With a mean-field microkinetic model on r2SCAN+rVV10//rev-vdW-DF2 (worse than guessing on published processes), we obtain for thermal-mode ALD of NiSi₂, step 1 Ni(CO)₄, step 2 SiH₃CH₃, on the Si-terminated NiSi₂(111) growth surface (doses: 10 Pa for 2 s then 100 Pa for 10 s, with 5 s purges) (remark: this model missed its lab check; growth from the precursor alone may be false; the model has no sink for the precursor's carbon, so any that stays limits growth; saturation is unsure, as dense layers rebuild the surface; no growth of NiSi2, with solid SiO2 favoured; that may be false, as this functional puts deposition too far uphill) a net Ni GPC at 100 °C of 0.00 atoms/nm² and a net Si GPC at 100 °C of 0.00 atoms/nm².

Calculations on thermal ALD of Ni2Si on Ni-terminated δ-Ni2Si(100) (axes b < a < c) from Ni(EtCp)2, then Si2H6 (doses: 10 Pa for 2 s then 100 Pa for 10 s, with 5 s purges) with a mean-field microkinetic model on rev-vdW-DF2 (worse than guessing on published processes) (remark: this model missed its lab check; growth from the precursor alone may be false; the model has no sink for the precursor's carbon, so any that stays limits growth; saturation is unsure, as dense layers rebuild the surface; self-limited growth, off the film's composition, with solid C favoured; the amount may depend on the film's assumed reach; growth that counts as self-limited may still rise with the dose) yield a net Ni GPC at 400 °C of 9.0 atoms/nm² and a net Si GPC at 400 °C of 18 atoms/nm².

Calculations on NiSi growth by thermal ALD (Ni(C5H5)(NO) → SiH₂Cl₂) on NiSi(111) with Ni/Si termination (doses: 10 Pa for 2 s then 100 Pa for 10 s, with 5 s purges) with a mean-field microkinetic model on RPBE//rev-vdW-DF2 (worse than guessing on published processes) (remark: this model missed its lab check; the model has no sink for the precursor's carbon, so any that stays limits growth; some by-products' volatility is assumed; saturation is unsure, as dense layers rebuild the surface; no growth of NiSi, with solid Si3N4 favoured; that may be false, as this functional puts deposition too far uphill; not yet steady) yield a net Ni GPC at 300 °C of 0.00 atoms/nm² and a net Si GPC at 300 °C of 0.00 atoms/nm².